## beta-trisilicon tetranitride (P6$_{3}$/m, #176), carbon-carbon pair (C$_{\mathrm{Si}}$–C$_{\mathrm{Si}}$), charge +1, Cs symmetry, local vibrational mode: the 3rd highest of 5, in a phonon gap
HSE06 at r2SCAN's lattice results
remark: its lab check passed, but had no case like this
vibrational frequency in the harmonic approximation: 812 cm^-1

## NO at the mono-H-terminated Si(111) surface, one H per topmost Si, molecular adsorption, coverage 0.87 nm⁻²
RPBE-D3//r2SCAN+rVV10 results
remark: not checked against measurements; at best metastable, as a reacted form is lower in r2SCAN+rVV10
E$_{ads}$ (negative for stable adsorption): -0.09 eV

## polar orthorhombic (Pca21) ZrO2 with Y on 12.5% of the cation sites and compensating vacancies on 3.12% of the O sites, with the dopants filling adjacent cation planes in turn, normal to the polar phase's b axis, stress-free, Zr28Y4O62 cell, single domain, axis 1 the long one and 3 along the polarization as counted from fluorite
r2SCAN results
remark: not checked against measurements; the polar phase is strongly distorted
elastic constant C$_{44}$: 68 GPa
elastic constant C$_{55}$: 56 GPa
elastic constant C$_{66}$: 85 GPa

## InGaZnO$_{4}$ in a low-density amorphous state at 4.75 g/cm³, O atom (bonded to 1 In, 1 Ga and 1 Zn; 2.34 Å from the defect) at interstitial H (charge -1; as a hydroxyl; nearest metals Zn at 2.3 Å, In at 2.6 Å, In at 2.7 Å, In at 2.8 Å and Ga at 2.9 Å)
r2SCAN results
remark: such values missed their lab check; a learned potential made the glass; metals trap two of the electrons, and in HSE06 such forms are almost never as stable as charge +1; includes a lasting rearrangement of the glass
nuclear quadrupole coupling constant C_Q of ¹⁷O: 3.77 MHz
EFG tensor asymmetry: 0.46

## gas-phase ion-pair formation e⁻ + MgH(iPr) → Mg(iPr)⁺ + H⁻ + e⁻
CCSD(T)//ωB97X-D3(BJ) results
remark: not checked against measurements
thermodynamic threshold (T = 0 K): 8.45 eV

## amorphous HfO2 with 6.7 F per nm², ligand transfer F* + HI → I* + HF, which hands I to a top Hf atom (originally bonded to 5 F and 1 O), 1.19 nm² cell
r2SCAN+rVV10 results
remark: one patch of a glass that a learned potential made; the saddle covers only part of the step; the surface is metastable, as it has a lower form
Bader charge of the reacting F at the TS: -0.75 e
Bader charge of the reacting H at the TS: 0.28 e
Bader charge of the reacting I at the TS: -0.21 e

## near-interface V_N, Si$_{3}$N$_{4}$ on the polar faces of Al$_{0.25}$Ga$_{0.75}$N, 1.4 Å into the Al0.25Ga0.75N from interface 1, the metal face, (0001), of Al0.25Ga0.75N against Si3N4, total charge +1, reaction: the N vacancy + H2 → 2 H on its cations
HISS results
remark: one path at one site in one model; not checked against measurements
reverse barrier: 2.11 eV

## Mo (Im-3m), W on Mo's site
r2SCAN results
partial charge on tungsten from Bader analysis: -0.18 e
W site moment, m(W): 0.0 μ_B
defect relaxation volume: 0.3 Å^3
d$_{min}$(W-Mo): 2.73 Å

## monoclinic gallia, cobalt substitutional on gallium (Co$_{\mathrm{Ga}}$), oct. Ga site, uncharged, direction-averaged
r2SCAN + T-matrix and Boltzmann transport results
remark: this method missed its lab check
lattice heat conductivity for 1 × 10¹⁷ defects per cubic centimetre at 300 K: 18.7 W m-1 K-1
phononic thermal conductivity at 300 K with 1 × 10¹⁸ defects per cubic centimeter: 18.7 W m-1 K-1
lattice thermal conductivity at 300 K for a defect concentration of 1 × 10¹⁹ cm⁻³: 18.7 W m-1 K-1
κ$_{latt}$(300 K) at a defect concentration of 1×10²⁰ cm⁻³: 18.0 W m-1 K-1
lattice part of the thermal conductivity at 300 K with 1 × 10²¹ defects per cm³: 14.5 W m-1 K-1

## amorphous 1:3:2 indium-gallium-zinc oxide, O atom (of a hydroxyl; neighbours Ga at 1.84 Å (which has 4 O), Zn at 2.15 Å (4 O), In at 2.64 Å (5 O); H at 0.994 Å; 0.99 Å from the defect) at interstitial H (charge -1; as a hydroxyl; nearest metals Ga at 2.3 Å, Zn at 2.6 Å, Ga at 2.7 Å, Zn at 2.9 Å and Zn at 3.3 Å)
LAK on r2SCAN geometries results
remark: such values missed their lab check; a learned potential made the glass; metals trap two of the electrons, and in HSE06 such forms are almost never as stable as charge +1
nuclear quadrupole coupling constant C_Q of ¹⁷O: 6.61 MHz
EFG tensor asymmetry: 0.70

## the gas-phase dissociation SiMe2(NMe2) → SiMe2 + NMe2
B2GP-PLYP-D3(BJ)//ωB97X-D3(BJ) results
remark: not checked against measurements
0 K bond dissociation energy: 2.96 eV

## sinoite (disilicon dinitride oxide), oxygen-boron pair (O$_{\mathrm{N}}$–B$_{\mathrm{Si}}$), charge 0, atom: O with 2 Si at 1.64 to 1.65 Å, part of the defect
PBEsol ΔSCF on r2SCAN geometries results
remark: such values missed their lab check
change in oxygen 1s binding energy from its perfect-crystal value: 0.38 eV

## non-crystalline Al$_{2}$O$_{3}$ with 7.2 surface OH groups per square nanometer, H2 adsorbed on a full inhibitor layer of HCOOH (bound by HCOOH + OH* → CHO2* + H2O; 4.5 per nm²), 1.11 nm² supercell
r2SCAN+rVV10 results
remark: one patch of a glass that a learned potential made; the slab has a lower form
shortest distance from the molecule's H to the surface's O: 2.56 Å
Bader net charge of the adsorbate: 0.00 e

## near-interface N_O plus H in an a-HfO$_{2}$/a-InGaZn$_{4}$O$_{7}$ stack, 2.7 Å from interface 1 on the amorphous InGaZn$_{4}$O$_{7}$ side
r2SCAN results
remark: one site in one model; includes a wider rearrangement of the stack; the passivant doesn't stay bonded at the defect; its depth differs with its charge; not checked against measurements
detachment energy of hydrogen as a free atom, with the charge state staying at +3: 3.42 eV
detachment energy of hydrogen as a free atom, with the charge state staying at +2: 2.76 eV

## NiSi (Pnma), Co migration by the vacancy mechanism, on Si's site, paired with a vacancy of Si, axes b < a < c
PBEsol on r2SCAN geometries results
remark: not checked against measurements; an upper bound; activation energies built on it missed their lab check
E$_{m}$ along [010]: 0.61 eV
upper bound on the migration barrier for three-dimensional diffusion: 1.58 eV
peak energy of the highest impurity–vacancy exchange step, measured from the most strongly bound impurity–vacancy pair: 0.46 eV

## formation of solid NiSi$_{2}$ from gaseous Ni(CH$_{2}$CHCH$_{2}$)$_{2}$ and Si$_{2}$H$_{6}$ with release of 3 C$_{2}$H$_{2}$(g) and 5 H$_{2}$(g)
RPBE//rev-vdW-DF2 results
remark: this method missed its lab check, putting depositions too far uphill
reaction energy without zero-point or thermal corrections: 4.77 eV
Gibbs free energy of reaction at 200 °C and 1 bar partial pressure of each gas: 0.44 eV
Gibbs free energy of reaction at 300 °C and 1 bar partial pressure of each gas: -0.32 eV
Gibbs free energy of reaction at 400 °C and 1 bar partial pressure of each gas: -1.09 eV

## a-WO$_{3}$ with 4.1 OH/nm² (W native oxide model), tetrakis(dimethylamido)hafnium adsorbed on a full inhibitor layer of (dimethylamino)trimethylsilane (bound by SiMe3(NMe2) + H* → SiC3H9* + C2H7N; 2.7 per nm²), 1.46 nm² supercell
transition-state theory on optB88-vdW//r2SCAN+rVV10 results
remark: not checked against measurements; one patch of a glass that a learned potential made; with estimated vibrations
log10(k$_{des}$/s⁻¹) for molecular desorption at 150 °C: 9.5
log10(k$_{des}$/s⁻¹) for molecular desorption at 250 °C: 11.3
log10(k$_{des}$/s⁻¹) for molecular desorption at 350 °C: 12.6

## clean Cu(111) surface, reaction RuO4 → RuO4* (between the inhibitors) at a full inhibitor layer of benzotriazole (bound by benzotriazole → C6H4N3* + ½ H2; 4.7 per nm²), less one molecule per cell,, 1.48 nm² supercell
optB88-vdW//r2SCAN+rVV10 results
remark: not checked against measurements; the inhibitors move aside, over an unknown barrier
ΔE$_{rxn}$ (separated reactants → adsorbed products): -2.16 eV

## gaseous TaOI, name: iodooxotantalum
CCSD(T)//ωB97X-D3(BJ) results
remark: not checked against measurements; probably a little low, as the bonds to iodine come out too short
anion vertical electron detachment energy (VEDE): 2.06 eV

## SiO$_{2}$ film on the Si(001) substrate in model 2, Si atom (bonded to 3 O at 1.62 to 1.64 Å and 1 Si at 2.41 Å; 0.2 Å into the Si from the interface) in a stack
PBEsol ΔSCF on HSE06 geometries results
remark: atoms' shifts narrowly missed their lab check; one small model of the interface; the frozen core made Si's shifts 12% too large in test molecules
Si 2p chemical shift from the average binding energy in the bulk-like region of the elemental Si: 2.42 eV
initial-state component of the Si 2p chemical shift from the mean peak position inside the silicon: 1.28 eV
final-state part of the Si 2p CLS (vs. Si interior mean): 1.14 eV

## gas-phase reaction GeMe3(OSiH3) → GeMe3 + OSiH3
ωB97M(2)//PBE0-D3(BJ) results
remark: not checked against measurements
ΔH$_{diss}$(298 K) of the bond: 475.8 kJ mol⁻¹

## amorphous In-Ga-Zn oxide (In:Ga:Zn = 4:2:3), Ga atom (with a share of the trapped electrons; neighbours O at 1.89, 1.92 and 1.92 Å; nearest metal Zn at 2.53 Å; 1.62 Å from the defect) at an O vacancy (charge 0; the missing O was bonded to 1 In, 1 Ga and 1 Zn; nearest metals Ga at 1.6 Å, Zn at 1.7 Å, In at 2.3 Å, In at 3.0 Å and Zn at 3.1 Å)
r2SCAN ΔSCF results
remark: not checked against measurements; a learned potential made the glass
E$_{B}$(Ga 2p) − ⟨E$_{B}$(Ga 2p, defect-free film)⟩: -0.53 eV

## interstitial H near the a-Al$_{2}$O$_{3}$/a-InGa$_{3}$Zn$_{2}$O$_{8}$ interface, site in a-InGa$_{3}$Zn$_{2}$O$_{8}$ at 1.4 Å from interface no. 2, bound to 1 O in the +1 state and to 2 Ga in the -1 state
HSE06 results
remark: one site in one model; a metastable level; the glass itself may hold the carrier; this method missed its lab check
(0/-1) charge transition level above the a-InGa$_{3}$Zn$_{2}$O$_{8}$ VBM: 1.96 eV
CTL (0/-1) depth below the a-InGa$_{3}$Zn$_{2}$O$_{8}$ CBM: 0.90 eV
(0/-1) charge transition level above the a-Al$_{2}$O$_{3}$ VBM: 1.58 eV
CTL (0/-1) depth below the a-Al$_{2}$O$_{3}$ CBM: 3.86 eV

## ScCl$_{2}$(ads) → ScCl(ads) + Cl(ads) on Al$_{3}$Sc(111) with mixed Al/Sc termination
harmonic transition-state theory on r2SCAN+rVV10//rev-vdW-DF2 results
remark: the same calculation in rev-vdW-DF2 missed its lab check on barriers
decadic logarithm of the forward rate coefficient in s⁻¹ at 200 °C: 2.8
decadic logarithm of the forward rate coefficient in s⁻¹ at 300 °C: 4.5
decadic logarithm of the forward rate coefficient in s⁻¹ at 400 °C: 5.7
lg(k$_{rev}$/s⁻¹) at 300 °C, site-normalised, unit coverages: 12.2

## cubic indium sesquioxide, yttrium substitutional on indium (Y$_{\mathrm{In}}$), charge +1, spin 1/2, on the In site with 6 O at a mean 2.19 Å, about C2 symmetry, nucleus: In with 6 O at 2.16 to 2.24 Å, 2.24 Å from the atom with the most spin, mean of 2 alike
HSE06 results
remark: the isotropic part lacks core polarization
¹¹⁵In HFC tensor principal value closest to zero: -51.4 MHz
¹¹⁵In A-tensor principal component (middle in magnitude): -52.2 MHz
largest-magnitude principal value of the ¹¹⁵In hyperfine tensor: -55.0 MHz

## H-covered 4H-SiC(000-1), reaction NH3(g) + H* → NH2* + H2(g) (exchange with a surface group; the two bonds swap partners) at a surface C atom, 0.98 nm² cell
RPBE//r2SCAN+rVV10 results
remark: not checked against measurements
activation energy from the adsorbed state: 4.47 eV
transition-state energy relative to the separated reactants: 4.52 eV
ΔE‡_rev (adsorbed products): 3.04 eV
energetic span of the reaction path, desorption included (largest rise from any state to a later one): 4.52 eV

## wurtzite gallium mononitride (P6$_{3}$mc, #186), lithium-lithium pair (Li$_{\mathrm{i}}$–Li$_{\mathrm{Ga}}$), charge -1, Cs symmetry, local vibrational mode: the 4th highest of 9 found about its light atoms, in a phonon gap
r2SCAN results
remark: its lab check passed, but had no case like this; further local modes may be missing
isotope shift of the harmonic wavenumber (⁶Li in place of ⁷Li at both of the defect's Li): 22.3 cm-1

## the gas-phase dissociation SiOClBr → SiOBr + Cl
r2SCAN-D4//ωB97X-D3(BJ) results
remark: not checked against measurements
0 K bond dissociation energy: 4.17 eV

## cubic yttrium(III) oxide, vacancy-fluorine pair (v$_{\mathrm{O}}$–F$_{\mathrm{O}}$), in the most stable geometry along its diffusion pathway
PBEsol results
remark: a rival form or path lies close; not checked against measurements
lowest diagonal component of the elastic dipole tensor in its principal axes, for charge state +1 and a Fermi level at the valence band edge (positive if it swells the crystal): 1.4 eV
second-largest principal value of the elastic dipole tensor P$_{ij}$ at q = +1 with the Fermi level at the valence band edge (positive sign for expansion): 3.0 eV
P$_{1}$ in the +1 charge state for E$_{F}$ = E$_{v}$ (elastic dipole principal values ordered P$_{1}$ ≥ P$_{2}$ ≥ P$_{3}$, positive for dilatation of the crystal): 3.2 eV

## nitrided SiO2 on Si0.75Ge0.25(110) strained to Si, Si atom (bonded to 3 Si at 2.35 to 2.36 Å and 1 Ge at 2.38 Å; 8.7 Å into the Si0.75Ge0.25 from the interface) in a stack
r2SCAN ΔSCF on HSE06 geometries results
remark: atoms' shifts narrowly missed their lab check; one small model of the interface; the frozen core made Si's shifts 12% too large in test molecules
Si 2p binding energy shift relative to the average inside the Si$_{0.75}$Ge$_{0.25}$ layer: 0.03 eV

## reaction Ru(PhEt)(chd)* + O* → Ru(cyclo[C(CHCH3)CHCHCHCHCH])(chd)* + OH* on Ru(0001), PhEt: ethylbenzene, chd: 1,3-cyclohexadiene
optB88-vdW//rev-vdW-DF2 results
remark: this method puts whole depositions too far uphill
ΔE$_{rxn}$ (species adsorbed separately): -1.79 eV

## titanium-doped R3m InGaZnO$_{4}$ with a dopant concentration of 1.4×10²¹ cm⁻³ (11.1% of the zinc sites), periodically doped crystal, Ga and Zn segregated by layer, neutral dopants, cell held at the pristine r2SCAN size and shape, no spin-orbit interaction
LAK on r2SCAN geometries results
remark: the same calculation in HSE06 missed its lab check
increase in the optical gap ΔE$_{g}$,opt (undoped host, rigid bands, equal electron density): 1.323 eV
m*$_{e}$,opt of the undoped host in the RBA at matched carrier density: 0.466 m₀
unscreened ħω_p (undoped host, rigid bands, same electron concentration): 2.01 eV